Simulation summary

Calculations on Al2Au2Ba (P4/nmm) (at 0.5 GPa) with r2SCAN yield an a of 4.609 Å, a unit-cell parameter c of 10.60 Å, a density of 8.631 g cm⁻³, a ⟨d_NN⟩ of 2.817 Å and a shortest interatomic distance involving Au of 2.632 Å. With HSE06, we obtain for LiLa2RuO6 (C2/m) (-3.6% biaxial strain in the (001) plane) an a of 9.285 Å, a b lattice parameter of 5.285 Å, a unit-cell parameter c of 5.659 Å, a density of 6.954 g cm⁻³, a ⟨d_NN⟩ of 2.023 Å and a shortest La–neighbor distance in the first coordination shell of 2.383 Å.